First-principles data

α-cristobalite SiO2(101) with 4.9 single silanols per nm², band of the C-H stretch of CH bonded to two C and Mg (5 modes per cell) at the reacting site after the step O-SiMe3* + MgCp2 → O-Mg(C5H5)* + Si(C5H5)Me3 (earlier: SiMe3(NMe2) binds at O-H and loses NMe2 as HNMe2), 1.6 nm² cell by PBEsol (remark: not checked against measurements; the product may have lower forms; rough, from few k-points) => sum of the two in-plane components of the infrared intensity per cell 6.2 km/mol